Computed values

V_O near the a-ZrO2/a-SiO2 interface, 5.7 Å from interface 2 in a-ZrO2, coordinated by 3 Zr by DFT-HSE06 (remark: one site in one model; this method missed its lab check) → isotropic HFCC (91Zr) of the atom with the largest spin population, charge state +1 -211.8 MHz